{"formula": "tetragonal HfRh₂Ge", "sg": "I4/mmm", "xc": "r2SCAN", "states at the Fermi level per eV per atom of its element (Rh 4d)": 0.21, "states at the Fermi level per eV per atom of its element (Hf 5d)": 0.20, "states at the Fermi level per eV per atom of its element (Ge 4s)": 0.007, "states at the Fermi level per eV per atom of its element (Ge 4p)": 0.16}
{"formula": "C17H16O3", "sg": "P-1", "xc": "r²SCAN+rVV10", "mean Bader basin volume (C) [Å³]": 10.2, "mean Bader basin volume (H) [Å³]": 6.3, "mean Bader basin volume (O) [Å³]": 15.0}
{"formula": "orthorhombic AlCoLa", "sg": "Pnma", "xc": "r2SCAN", "mean Bader basin volume (La) [Å³]": 21.9, "mean Bader basin volume (Co) [Å³]": 22.0, "mean Bader basin volume (Al) [Å³]": 14.1}
{"formula": "K2Na3I5", "sg": "C2/m", "xc": "r²SCAN+rVV10", "volume [Å³ per atom]": 37.7}
{"formula": "cubic AlNa₃P₃O₉N", "sg": "P2₁3", "xc": "r2SCAN", "energy of formation [eV per atom]": -2.45}
{"formula": "Mg14BiSb", "sg": "P-6m2", "xc": "r2SCAN", "states at Fermi level with spin-orbit coupling [per eV per atom]": 0.33}
{"formula": "trigonal TbNdCs₂Te₄", "sg": "P3̄m1", "xc": "r²SCAN+rVV10", "nearest neighbours (Tb–Te) [Å]": 3.12, "nearest neighbours (Nd–Te) [Å]": 3.18, "nearest neighbours (Cs–Te) [Å]": 3.77}
{"formula": "orthorhombic In₂AuSr", "sg": "Cmcm", "xc": "r2SCAN", "mean Bader charge (Sr) [e]": 1.37, "mean Bader charge (Au) [e]": -1.30, "mean Bader charge (In) [e]": -0.03}